We ran r2SCAN on substitutional Ge on the As site (site 2 of 2) in Cs2Mo3As3 (cesium molybdenum arsenide) in P-6m2 (sublattice concentration 1/12) and found that its density of states within about 0.4 eV of the Fermi energy is 0.516 states/eV per atom.
We ran revPBE0 on substitutional Zn on the Ag site (site 2 of 2) in Ag2SbAlTe4 in I-4 (sublattice concentration 1/10) and found that its computed largest gap near EF is 0.895 eV and its maximum local spin moment is 0.071 μB.
When substitutional Mn on the Cr site in Ta3W4Cr intermetallic in P4/mmm (sublattice concentration 1/4) is calculated with rSCAN (remark: doubtful: it includes the strain energy of another functional's geometry), the ΔE_sub is 0.23 eV.
We ran r2SCAN on Cs2PdH2 in I4/mmm and found that its volume is 27.1 Å³ per atom.
When a (010)-oriented film of TiSiO4 (~9 Å thick, indexed on the ordered crystal's axes) is calculated with PBEsol, the lattice parameter along the a axis is 5.159 angstrom, the unit-cell parameter b is 5.214 angstrom, the mean distance to the closest neighbouring atom is 1.758 angstrom and the geometric thickness (center to center of the outermost atoms) is 8.398 angstrom.
When the (11-20) surface of Zr4AuGaN2 (zirconium gold gallium nitride) in P-6m2 (4.9 Å thick layer) is calculated with PBEsol, the density of states within about 0.2 eV of the Fermi energy is 0.673 states/eV per atom.
We ran mTASK on a two-dimensional crystal of ordered Hf0.5Ti0.5Se2 and found that its EA is 4.97 eV.
We ran rVV10 on a neutral Se vacancy defect (site 6 of 8) in ordered Hf0.8Zr0.2S0.4Se1.6 in P3m1 (45-atom cell, μi = μi(pure element)) and found that its defect formation enthalpy ΔHf is 3.50 eV.
When the (100) surface of La2Zn2In in P4/mbm (10.8 Å film) is calculated with PBEsol, the density of states within about 0.2 eV of the Fermi energy is 0.833 states/eV per atom.
We ran HISS on the (100) surface of NaBTiO4 in I-4 (12.3 Å film) (remark: doubtful: it includes the strain energy of another functional's geometry) and found that its surface energy σ is 1.99 J m⁻².
We ran PBEsol on Sr3Au2Sn in P4/mmm and found that its bulk elastic modulus is 43 GPa.
We ran r2SCAN on substitutional Cr on the vanadium site in CsCl-type VRu (sublattice concentration 1/16) and found that its maximum local spin moment is 3.143 μB.